Simulation summary

Formula & Space group & Case & Theory & Remark & Result \\
\hline
the reaction CH3NH* → CH3* + NH* on Si-terminated NbSi2(10-12) & - & - & rev-vdW-DF2 & this method missed its lab check; the surface itself rearranges & activation barrier from the adsorbed reactant 2.21 eV \\
gas-phase ion-pair formation e⁻ + EtCpH → C6H7⁺ (SMILES [CH2]C1=CC=CC1) + CH3⁻ + e⁻ & - & parent molecule: 1-ethylcyclopentadiene & PBE0-D3(BJ)//ωB97X-D3(BJ) & not checked against measurements & thermochemical threshold energy at 0 K 9.87 eV \\
AlH$_{2}$(CH$_{2}$CHCH$_{2}$)* → AlH(CH$_{2}$CHCH$_{2}$)* + H* on Al/Ni-terminated NiAl(110) & - & - & harmonic transition-state theory on rev-vdW-DF2 & this method missed its lab check on barriers & log10 of the forward rate constant in s⁻¹ (200 °C) 13.0; log10 of the forward rate constant in s⁻¹ (300 °C) 13.1; log10 of the forward rate constant in s⁻¹ (400 °C) 13.1; log10 of the backward rate constant in s⁻¹ (300 °C, per site at unit coverages) 11.0; log10 of the reaction probability per collision from the gas (300 °C) 0.0 \\
isolated neutral Xe–Hg atom pair & - & lowest-energy electronic solution found, vs. two non-interacting atoms & scalar-relativistic Hartree-Fock & not checked against measurements & interaction energy (0.9 Å apart) 595.8 eV; interaction energy (1 Å apart) 380.0 eV; interaction energy (1.1 Å apart) 244.8 eV; interaction energy (1.2 Å apart) 160.2 eV; interaction energy (1.3 Å apart) 106.9 eV; interaction energy (1.4 Å apart) 72.62 eV \\
reaction Ta(N(CH3)2)5(g) + 2 SiH4(g) → TaSi2(s) + 5 HCN(g) + 9 H2(g) + 5 CH3(g) & - & - & ωB97M(2) with measured sublimation enthalpies and rev-vdW-DF2's formation energy of the solid & the same calculation in ωB97M-V missed its lab check & reaction enthalpy at 298 K 15.39 eV \\
N interstitial at the Σ9 [1-10](114) symmetrical tilt boundary in bcc Mo & - & 1 N/(0.21 nm² GB), tension ⊥ GB, T = 0 K, fixed lateral cell, 36-site bicrystal, min. width 4.5 Å, GB–GB distance 14 Å, ε vs. clean bicrystal length, tension > 0 & PBEsol & - & normal stress (at 12% strain) 23.6 GPa; normal stress (at 15% strain) 20.6 GPa \\
InGaZnO$_{4}$ (amorphous, low density, 5.53 g/cm³) & - & In atom (neighbours O at 2.06, 2.13, 2.17, 2.23, 2.24 and 2.34 Å; nearest metal Ga at 2.84 Å; 5.05 Å from the defect) at an O vacancy holding one H (charge 0; as H on metal; the missing O was bonded to 1 In, 1 Ga and 1 Zn; nearest metals Zn at 1.8 Å, In at 2.4 Å, Ga at 2.8 Å, In at 3.2 Å and Zn at 3.4 Å) & HSE06 on r2SCAN geometries & not checked against measurements; a learned potential made the glass; it may ionize in a larger cell; this method's Ga and In couplings were 30 to 70% too small in two measured radicals; the isotropic part lacks core polarization; this form is never the stable one in HSE06 & isotropic ¹¹⁵In hyperfine coupling 79.9 MHz; principal ¹¹⁵In hyperfine value (smallest in size) 78.6 MHz; principal ¹¹⁵In hyperfine value (middle in size) 79.2 MHz; principal ¹¹⁵In hyperfine value (largest in size) 81.9 MHz \\
SiFCH$_{3}$* → CH$_{3}$* + SiF* on Si-terminated tetragonal WSi$_{2}$(112) & - & - & harmonic transition-state theory on optB88-vdW//rev-vdW-DF2 & the same calculation in rev-vdW-DF2 missed its lab check on barriers; the surface itself rearranges & log10 of the backward rate constant in s⁻¹ (300 °C, per site at unit coverages) 1.0 \\
gaseous Cu(acac)(CO)⁻ & - & doublet, anion of: (acetylacetonato)(carbonyl)copper & ωB97X-D3(BJ) & the ion is at best metastable & Cu-O distance (center to ligand) 2.065 Å; Cu-C distance (center to ligand) 1.841 Å; C-Cu-O angle 135 degrees; O-Cu-O angle 89 degrees \\
isolated Ca atom on suspended pristine single-layer h-BN & - & - & RPBE on r2SCAN+rVV10 geometries & the same calculation in r2SCAN+rVV10 missed its lab check & binding energy (at its deepest site, against the free atom, positive if bound) -0.10 eV; energy relative to the free atom (at the transition state for passing through) 7.68 eV \\
B- and P-doped silica glass with B:P:Si = 3:2:14 (simulated as Si$_{28}$B$_{6}$P$_{4}$O$_{75}$) & - & one Ar atom, lowest-energy interstitial site of one cell, centre 3.09 Å from the nearest pristine host atom, shortest contact with the host Ar···O 3.17 Å & rev-vdW-DF2 on r2SCAN+rVV10 geometries & not checked against measurements; the glass is a bond-switching model & solution energy (from the free gas, negative if bound) -0.23 eV \\
single O-for-Al substitution in the surface plane of RhAl(110) with mixed Al/Rh termination & - & optimized geometry has O off its nominal site & RPBE on rescaled rev-vdW-DF2 geometries & the same calculation in rev-vdW-DF2 missed its lab check on pure metals; metastable, as the impurity lies lower away from the site & substitution energy (O taken from gaseous H2O minus H2, Al returned to solid Al) 3.09 eV; segregation energy (from the like site 4.3 Å deep, negative if this site is favored) -2.42 eV \\
am-Ga$_{2}$O$_{3}$ & - & Ga atom (bonded to 4 O; 2.78 Å from the defect) at an O vacancy holding two H (charge +2; as one H on metal and a hydroxyl; the missing O was bonded to 3 Ga; nearest metals Ga at 1.8 Å, Ga at 1.9 Å, Ga at 2.2 Å, Ga at 2.8 Å and Ga at 2.9 Å) & LAK on r2SCAN geometries & such values missed their lab check; a learned potential made the glass & quadrupole coupling C_Q of ⁷¹Ga 18.5 MHz \\
clean GaN(10-10) & - & reaction AlCl3(g) → AlCl2* + Cl* (dissociative adsorption; AlCl2 goes to the N atom and Cl to the Ga atom) at two top atoms that surface each other across a trough (bare Ga and bare N), 1.32 nm² cell & HSE06-D3(BJ)//r2SCAN+rVV10 & r2SCAN+rVV10 missed its lab check on barriers & activation barrier (from the adsorbed state) 0.24 eV; transition-state energy (relative to the separated reactants) -3.46 eV; reverse barrier (from an intermediate) 0.17 eV \\
amorphous mixed oxide of indium, gallium and zinc in the atomic proportions 3:1:2 & - & Ga atom (bonded to 4 O; 3.85 Å from the defect) at an O vacancy holding two H (charge 0; as two H on metals; the missing O was bonded to 2 In, 1 Ga and 1 Zn; nearest metals In at 2.1 Å, In at 2.1 Å, Ga at 2.3 Å, Zn at 2.8 Å and Ga at 3.3 Å) & HSE06 on r2SCAN geometries & such values missed their lab check; a learned potential made the glass; includes a lasting rearrangement of the glass & quadrupole coupling C_Q of ⁷¹Ga -13.2 MHz \\
diamond cubic silicon & No. 227 & substitutional N atom paired with a substitutional Pt atom, charge 0, spin 1/2, about C1 symmetry, nucleus: Pt with 3 Si at 2.33 to 2.37 Å and 1 N at 2.48 Å, part of the defect and with the most spin & PBEsol on HSE06 geometries & transition-metal guests' couplings missed their lab check; this charge is never the stable one; the orbital term is left out, and may be large & axial ¹⁹⁵Pt hyperfine coupling b (A∥ = a + 2b) 200 MHz \\